Simulation summary

The Cl–vacancy complex (Cl_{O}–V_{O}) in monoclinic zirconia (charge +2, spin 1/2, on the O site with 3 Zr at a mean 2.09 Å and the O site with 3 Zr at a mean 2.09 Å, about C1 symmetry, nucleus: Zr with 6 O at 2.03 to 2.29 Å and 1 Cl at 2.55 Å, 6.07 Å from the atom with the most spin) was studied in HSE06 (remark: hardly checked against measurements for such a metal; the orbital term is left out, and may be large; the isotropic part lacks core polarization), where its axial ⁹¹Zr hyperfine coupling b (A∥ = a + 2b) equals -1.58 MHz.